| Formula | Space group | Case | Method | Highest stable charge [e] | Lowest stable charge [e] |
|---|---|---|---|---|---|
| ZnMgSe2 | P-4m2 | substitutional strontium impurity at the zinc site (SrZn), ordered alloy | DD-RSH-CAM | 2 | 0.00 |